## Ag1 Cs1 S3 (#15)
DFT-HSE06 results
average nearest-neighbor distance around Cs (CN = 20): 4.132 Å